formula  symmetry  case  experiment  theory  remark  calculated energy band gap [eV]
AgGaOTe  R3m  -  -  DFT (LDA)  -  0.0
trigonal Mo2SSeTe2  P3m1  ε_biax = +2% in the (0001) plane  -  r2SCAN+rVV10  doubtful: the gap is so narrow that the bands may be crossed or inverted  0.0
rhombohedral GeSb$_4$SnTe$_8$  R$\bar{3}$m, no. 166  +0.8% uniaxial strain parallel to [11$\bar{2}$0]  -  rVV10  -  0.2
PtCu3  C2/m  -1.5% biaxial strain in the (100) plane  unstrained PtCu3 (disordered fcc (A1), Fm-3m): band gap = 0 eV (metallic, no gap)  PBEsol+SOC  -  0.0